First-principles data

transition-state theory on r2SCAN+rVV10 (no better than guessing on published processes) gives the initial uptake of Si2H6 with no inhibitor on bare Si(100), with buckled dimers (p(2×2)) versus amorphous Si2N2O with 1.7 NH2, 3.4 OH and 3.4 NH per nm² (precursor pressure of 10 Pa) (remark: this method missed its lab check on sticking probabilities; first steps on ideal surfaces, not a film's selectivity; one patch of a glass that a learned potential made; the limits are for a further step that takes 1 s or no time; the slab has a lower form; this approach missed its lab check on selectivity) a lower bound on log10 of the uptake rate on bare silicon relative to Si2N2O at 500 °C of 7.2, a lower bound on log10 of the uptake rate on bare silicon relative to Si2N2O at 600 °C of 5.6, a high end of the range of log10(rate of uptake on adsorbate-free Si / rate on Si2N2O) at 500 °C of 8.5 and a high end of the range of log10(rate of uptake on adsorbate-free Si / rate on Si2N2O) at 600 °C of 7.4.